Q: What does DFT-PBEsol give for Mg at the Σ13 (510)[001] symmetric tilt grain boundary in fcc Cu (one solute atom per 0.98 nm²) (remark: only its sign in r2SCAN was checked against measurements)?
A: The Rice-Wang change in the work of separation per solute atom (negative if embrittling) (solute at its most stable site on either fracture surface) is 0.07 eV.

Q: What does DFT-r2SCAN give for Sn at the Σ3 (110) twist grain boundary in bcc Mo (one solute atom per 0.84 nm²) (remark: only its sign was checked against measurements)?
A: The Rice-Wang change in the work of separation per solute atom (negative if embrittling) (solute at its most stable site on either fracture surface) is -2.23 eV and the change in the work of separation per area (solute at its most stable site on either fracture surface) is -0.42 J/m².